CHCHCHCHCHCH on the (111) surface of nickel
functional: rev-vdW-DF2
shortest bond from adsorbate C to surface Ni: 1.89 Å
longest C-C bond length within the adsorbate: 1.45 Å

CCCCC* on Al/Ni-terminated NiAl(110)
functional: rev-vdW-DF2
shortest bond from adsorbate C to surface Ni: 1.95 Å
shortest bond from adsorbate C to surface Al: 2.13 Å
longest C-C bond length within the adsorbate: 1.35 Å